DFT results

| crystal | case | functional | remark | result |
|---|---|---|---|---|
| Cu(hfac)(vtms) adsorbed on Al/Cu-terminated η2-CuAl(001) (axes b < c < a) | hfac: hexafluoroacetylacetonate, vtms: vinyltrimethylsilane, SiC5H12 | optB88-vdW//rev-vdW-DF2 | the same calculation in rev-vdW-DF2 missed its lab check on binding energies | harmonic free energy of adsorption at 10 Pa and 200 °C -2.59 eV; harmonic free energy of adsorption at 10 Pa and 300 °C -2.28 eV; harmonic free energy of adsorption at 10 Pa and 400 °C -1.97 eV |
| sapphire (Al$_2$O$_3$) | complex formed by a Zr dopant on an Al site and a Zr dopant on an Al site, global-minimum configuration found for each charge state | DFT-HSE06 | the supercell may bias an open shell's anisotropy; not checked against measurements | formation energy relative to the unstrained crystal at -1.5% hydrostatic volume strain, charge -1, Fermi energy at the valence band edge 645 meV; formation energy relative to the unstrained crystal at +1.5% hydrostatic volume strain, charge -1, Fermi energy at the valence band edge -626 meV; E$_{form}$(ε$_{biax}$ = -2%) − E$_{form}$(ε$_{biax}$ = 0), (001) plane, q = -1, E$_F$ = E$_V$ 1194 meV; E$_{form}$(ε$_{biax}$ = +2%) − E$_{form}$(ε$_{biax}$ = 0), (001) plane, q = -1, E$_F$ = E$_V$ -1378 meV; E$_{form}$(ε = -1%) − E$_{form}$(ε = 0), uniaxial σ ∥ [100], q = -1, E$_F$ = E$_V$, lowest-energy orientation 183 meV; E$_{form}$(ε = +1%) − E$_{form}$(ε = 0), uniaxial σ ∥ [100], q = -1, E$_F$ = E$_V$, lowest-energy orientation -293 meV |
| diamond:Sn (Fd-3m host, 3.12% Sn occupancy of the C sites, 5.5×10²¹ dopants per cm³) | neutral dopants in a periodic supercell, undoped r2SCAN lattice parameters, without SOC | LAK on r2SCAN geometries | not checked against measurements | zone-folding-corrected conduction-band group velocity relative to the undoped band's, at the Fermi level that one electron per dopant would give 0.93; spectral weight of the unfolded conduction band at the level corresponding to one electron per dopant 77 %; Sn contribution to the conduction band at the energy reached by filling it with one electron per dopant 7.6 %; site-projected conduction-band weight (replaced atom, before doping, at the level reached with one electron per dopant) 3.1 % |
| gas-phase silylation Ir(EtCp)(CO)2 + SiH4 → Ir(SiH3)(CO)2 + EtCpH | EtCpH: 1-ethylcyclopentadiene | transition-state theory with Eckart tunneling on PW6B95-D3(BJ)//ωB97X-D3(BJ) | not checked against measurements | log10 k$_{HPL}$ at 100 °C (k in cm³/molecule/s) -32.4; log10 k$_{HPL}$ at 200 °C (k in cm³/molecule/s) -28.5; log10 k$_{HPL}$ at 300 °C (k in cm³/molecule/s) -25.8; log10 k$_{HPL}$ at 400 °C (k in cm³/molecule/s) -24.0 |
| N on O's site with added H near the interface of amorphous SiO2 on amorphous InGaZnO4 | 3.0 Å into the amorphous InGaZnO4 from interface 1 | DFT-HSE06 | one site in one model; the passivant doesn't stay bonded at the defect; not checked against measurements | binding energy E$_b$ referenced to an isolated H atom, positive for a bound state, with the defect charge unchanged at 0 4.38 eV; binding energy E$_b$ referenced to an isolated H atom, positive for a bound state, for the Fermi level at the conduction band minimum of amorphous InGaZnO$_4$ 3.50 eV |
| first transition state in the aqueous cleavage of the Si-Si bond of SiF3-SiH3 (a cluster model of silicon) by HF with H3O⁺ | 3 further explicit waters, etchant at 1 mol/L, its parts already together, associative path; at this point: Si-F forms and H transfer | ωB97M-V/SMD//B3LYP-D4 | - | bond order (Wiberg) of the Si–Si linkage to the departing fragment 0.93; IAO-derived charge of the silicon center 1.66 e; IAO partial charge of the leaving silicon atom 0.34 e; Wiberg index for the partially formed Si-F bond 0.18 |
| Y,W-codoped polar orthorhombic Hf$_{0.5}$Zr$_{0.5}$O$_2$ (Pca2₁) with 12.5% Y and 6.25% W on the cation sites | σ = 0, Hf$_{13}$Zr$_{13}$Y$_4$W$_2$O$_{64}$ SQS (one configuration), homogeneous P reversal through P4_2/nmc | r2SCAN+rVV10 | this method missed its lab check; real films switch at far lower fields | intrinsic coercive field from the maximum slope of the switching path, forward 11.4 MV/cm; intrinsic coercive field from the maximum slope of the switching path, backward 7.7 MV/cm |
| bare β-Si3N4(0001) | N atom (bonded to 2 C and Ta, and to Si of the surface; one of 2 alike) of intact adsorbed Ta(NtBu)(NEt2)3, coverage 0.67 per nm² | r2SCAN ΔSCF on r2SCAN+rVV10 geometries | its lab check passed, but had no case like this; the surface is metastable, as it has a lower form | N 1s binding energy (referenced to the vacuum level of the adsorbate-free surface, calibrated to one measured line) 404.82 eV; nitrogen 1s core-electron binding energy shift (ΔCEBE) from the same level in the substrate 2.19 eV; initial-state contribution to the N 1s core-level shift relative to the substrate peak 2.29 eV; final-state component of the N 1s CLS (referenced to the substrate line) -0.10 eV |